Si dangling bond with two Si back bonds and one O back bond near the Si(001)/Al2O3 interface after F addition, 0.6 Å into the Si from interface 1, the upper (001) face of Si against Al2O3
functional: r2SCAN
remark: one site in one model; the site was built around H, so may be tight; a lower structure may be missing; not checked against measurements
binding energy (positive = bound) relative to interstitial F located 8.0 Å into the Si, with the Fermi level at the Si valence band maximum: 2.45 eV
binding energy with respect to the fluorine interstitial 8.0 Å deep in the silicon (positive when bound) for a Fermi level in the middle of the silicon band gap: 3.16 eV
BE vs. interstitial F at depth 8.0 Å in Si (EF at Si CB edge, positive = bound): 3.07 eV